La5Al2Ge2 (space group Cmce, no. 64) was studied in DFT (r2SCAN), where its reflectance at 450 nm equals 49 %, its reflectance at 550 nm equals 50 %, its reflectance at 633 nm equals 50 % and its reflectance at 650 nm equals 50 %.

Ti2NbSi (space group P4/mmm, no. 123) was studied in DFT (r2SCAN), where its abs(CQ) for Nb equals 31.2 MHz, its Nb NQR frequency ν_NQR (highest line) equals 5.21 MHz, its EFG Vzz (Si) equals 1.08 ×10²¹ V/m² and its EFG asymmetry (Si) equals 0.00.

Within DFT (r2SCAN), Mg3HfPt12 (space group P4/mmm, no. 123) is found to have an average interband ε₂ between 800 and 2500 nm of 38.

V2RuN (space group R3m, no. 160) was studied in DFT (r2SCAN), where its absorptive part of the interband relative permittivity at 0.5 eV equals 49, its absorptive part of the interband relative permittivity at 0.75 eV equals 66, its absorptive part of the interband relative permittivity at 1 eV equals 62, its absorptive part of the interband relative permittivity at 1.25 eV equals 48, its absorptive part of the interband relative permittivity at 1.5 eV equals 52 and its absorptive part of the interband relative permittivity at 2 eV equals 49.

Within DFT (r2SCAN), gamma′-V2O5 (space group Pnma, no. 62) is found to have a rate of change of the band gap with pressure of -17.9 meV/GPa, a calculated derivative of the band gap with respect to ln V of 0.36 eV, a calculated logarithmic volume derivative of the minimum direct bandgap of -0.13 eV and a bulk modulus −V(∂P/∂V) of 20.2 GPa. Experimentally, V2O5 (Pmmn) has a bulk modulus of 50 GPa.

Mg6Ag5Au (space group Cmmm, no. 65) was studied in DFT (r2SCAN), where its ħω_p (intraband, unscreened) equals 7.94 eV, its lowest unscreened intraband plasma energy over electric-field directions equals 7.85 eV, its first (lowest) plasmon energy equals 8.00 eV, its negative of the ratio of the real to the imaginary part of the permittivity at 633 nm equals 0.82, its solar absorptance αs (opaque) equals 17 % and its visible light transmittance of a 10 nm film equals 21 %.

Within DFT (r2SCAN), LaInGaSn (space group Pmmm, no. 47) is found to have a La 5d projected DOS at the Fermi level (states/eV per La atom) of 0.47, a La 4f projected DOS at the Fermi level (states/eV per La atom) of 0.13, an In 5s projected DOS at the Fermi level (states/eV per In atom) of 0.067, an In 5p projected DOS at the Fermi level (states/eV per In atom) of 0.31, a Ga 4s projected DOS at the Fermi level (states/eV per Ga atom) of 0.089 and a Ga 4p projected DOS at the Fermi level (states/eV per Ga atom) of 0.28.

Within r2SCAN+U, Mn2OF2 (space group P1, no. 1) is found to have a manganese 3d occupation number per atom of 5.2, a DOS-weighted average of E − E_VBM over occupied Mn 3d states of -2.90 eV, an oxygen 2p occupation number per atom of 5.3, a DOS-weighted average of E − E_VBM over occupied O 2p states of -3.46 eV, a fluorine 2p occupation number per atom of 5.7 and a DOS-weighted average of E − E_VBM over occupied F 2p states of -6.06 eV.

Ba3CaSn3 (space group Cmcm) was studied in DFT (r2SCAN) (remark: metallic, and in good metals electrons carry most of the heat), where its Pugh ratio (K/G) equals 1.54, its longitudinal sound velocity equals 3.35 km s⁻¹, its S-wave velocity VS equals 1.98 km s⁻¹, its Debye sound velocity vD equals 2.19 km s⁻¹, its ΘD equals 192 K and its minimum lattice thermal conductivity κ_min equals 0.35 W m⁻¹ K⁻¹.

ScCu3Zn6 (space group P21/c, no. 14) was studied in DFT (r2SCAN), where its ⟨V_Bader⟩(Sc) equals 12.0 Å^3, its ⟨V_Bader⟩(Cu) equals 14.3 Å^3 and its ⟨V_Bader⟩(Zn) equals 14.8 Å^3.

C6H16Cl2N2Pd (space group Cc, no. 9) was studied in r2SCAN+rVV10 shifted to the HSE06 gap, where its n(0) equals 1.72, its high-frequency relative permittivity equals 2.97, its refractive index n (λ = 589 nm) equals 1.75, its optical birefringence (λ → ∞) equals 0.067, its optical anisotropy Δn (589 nm) equals 0.078 and its reciprocal dispersive power equals 31.

Within DFT (r2SCAN), Nb2IrB2 (space group P4/mbm, no. 127) is found to have a plasma energy of 3.53 eV, a Fermi velocity vF (rms) of 2.92 ×10⁵ m/s, a λ × ρ0 of 13.0 ×10⁻¹⁶ Ω m², a lowest plasma frequency ωp of 3.49 eV, a highest plasma frequency ωp in any direction of 3.62 eV and a ρ × λ (best axis) of 12.1 ×10⁻¹⁶ Ω m².